Q: What does r2SCAN+U give for Fe2Mg5Ca8Si16O48 [C2, #5]?
A: The average volume per atom is 11.1 Å^3/atom.